| compound | space group | case | functional | remark | work function [eV] |
|---|---|---|---|---|---|
| Hf2VC3(001) surface | I4/mmm | 13.3-Å-thick slab | LDA | - | 3.95 |
| InAuCuBi(11-20) surface | P3m1 | 6.5-Å-thick slab | HSE | - | 4.46 |
| TaWO4 | - | slab cut parallel to the (100) plane, film thickness ca. 8 Å, Miller indices {001} in the underlying tetragonal lattice, Mo substitution at the outermost Ta positions | HSE | doubtful: this k-mesh is coarse for a metal | 3.42 |
| HfTiSe4 | C2/m | two-dimensional (2D) nanosheet, 2 monolayers | LDA | - | 5.63 |
| K2IrO4 | C2/m | (001) surface, 17.4 Å film | r²SCAN+D3(BJ) | - | 3.16 |
| Hf2Co2In(100) surface | P4/mbm | 10.6-Å-thick slab | LDA | - | 3.93 |
| Sn3Se4 | - | two-dimensional (2D) nanosheet | r²SCAN | - | 5.25 |
| IrRh2Zn(100) surface | I4/mmm | 3.8-Å-thick slab | GGA-PBEsol | - | 5.03 |